Calculated properties

The ligand transfer F* + Si(CH3)4 → CH3* + SiF(CH3)3, which hands CH3 to a top La atom (originally bonded to 9 F) on (0001) surface of LaF3 (1.33 nm^2 surface supercell) was studied in r2SCAN+rVV10, where its C-La separation at the saddle point (bond formed in the reaction) equals 2.58 Å, its Si-F separation at the saddle point (bond formed in the reaction) equals 1.71 Å, its Si-C separation at the saddle point (bond broken in the reaction) equals 2.71 Å, its F-La separation at the saddle point (bond broken in the reaction) equals 2.63 Å and its lower bound on the imaginary-mode wavenumber of the transition state equals 152 1/cm.